1. HfO2 (space group P4_2/nmc), Gd replacing Hf (GdHf): HSE06 (remark: not checked against measurements) maximum stable charge state, q_max 1 e, lowest thermodynamically stable charge state -1 e